Calculated properties

Q: What does HSE06 give for a tungsten substitutional on niobium in NbO [No. 221] (W doping level: 8.33%)?
A: The density of states within about 0.4 eV of the Fermi level is 0.304 states/eV per atom.

Q: What does r2SCAN give for the neutral scandium vacancy (next to 6 S) in Sc<sub>4</sub>SbS<sub>3</sub> [No. 194] (simulation box of 48 atoms)?
A: The density of states within about 0.4 eV of the Fermi level is 0.455 states/eV per atom.

Q: What does PBEsol give for Cd substituting for Pd (site 3 of 4) in Pd20Te7 [R-3] (1 in 20)?
A: The density of states within about 0.4 eV of the Fermi level is 0.432 states/eV per atom.

Task: estimate the BEEF-vdW result for ZrSc<sub>2</sub>N<sub>3</sub> [No. 164].
Answer: density of states within about 0.4 eV of the Fermi level 0.185 states/eV per atom

Task: estimate the PBEsol result for RuCaO<sub>3</sub> [No. 182].
Answer: density of states within about 0.4 eV of the Fermi level 0.568 states/eV per atom, shear modulus (Hill average) 54.72 GPa, Young's modulus (Hill average) 142.1 GPa, elastic constant C11 153.8 GPa, elastic constant C12 83.85 GPa and elastic constant C13 64.81 GPa

Q: What does r2SCAN+rVV10 give for a manganese substitutional on nickel (next to 4 Al and 8 Ni) in Al<sub>3</sub>Ni<sub>5</sub> [No. 65] (1 of 20 replaced)?
A: The density of states within about 0.4 eV of the Fermi level is 0.472 states/eV per atom, the spin polarisation near the Fermi level is -2.30 %, the net spin moment of the cell is 4.655 μB and the largest spin moment on one atom is 3.558 μB.

Task: estimate the GFN1-xTB (tight binding) result for the neutral sulfur vacancy (next to 2 Mo and 1 Ti) in Mo<sub>3</sub>TiS<sub>6</sub>Se<sub>2</sub> [No. 25] (simulation box of 24 atoms) (remark: doubtful: it relaxed to a cell whose proportions differ from the given one's by over 8%).
Answer: density of states within about 0.4 eV of the Fermi level 0.527 states/eV per atom

Q: What does r2SCAN+D3(BJ)-ATM+SOC give for a neutral lanthanum-on-aluminum antisite (site 2 of 5) in Al<sub>7</sub>AgLa<sub>2</sub> [No. 115] (simulation box of 40 atoms)?
A: The density of states within about 0.4 eV of the Fermi level is 0.375 states/eV per atom.

Q: What does BEEF-vdW give for ZnLa<sub>2</sub>Si [No. 11]?
A: The density of states within about 0.4 eV of the Fermi level is 1.018 states/eV per atom.

Q: What does r2SCAN+D3(BJ)-ATM give for Zn substituting for Ga in Zr5Ga2C3 [C2/m] (1 in 6)?
A: The density of states within about 0.4 eV of the Fermi level is 0.334 states/eV per atom.

Q: What does HSE03 give for YMg<sub>3</sub> [No. 221] (remark: doubtful)?
A: The density of states within about 0.4 eV of the Fermi level is 0.699 states/eV per atom.

Task: estimate the MS0 result for WNb<sub>2</sub>TaS<sub>8</sub> [No. 187].
Answer: density of states within about 0.4 eV of the Fermi level 0.505 states/eV per atom

Task: estimate the PBEsol result for a neutral Te interstitial in Hf4InTe8 [R-3m] (52-atom cell).
Answer: density of states within about 0.4 eV of the Fermi level 0.356 states/eV per atom

Task: estimate the r2SCAN result for IrBa<sub>2</sub>O<sub>4</sub> [No. 139].
Answer: density of states within about 0.4 eV of the Fermi level 0.448 states/eV per atom

Q: What does HISS give for Ni<sub>15</sub>MnMg<sub>8</sub> [No. 166]?
A: The density of states within about 0.4 eV of the Fermi level is 0.234 states/eV per atom and the largest spin moment on one atom is 3.902 μB.

Task: estimate the rev-vdW-DF2 result for the neutral rhodium vacancy in RhRuBa<sub>2</sub>Ge<sub>2</sub> [No. 115] (simulation box of 24 atoms).
Answer: density of states within about 0.4 eV of the Fermi level 0.655 states/eV per atom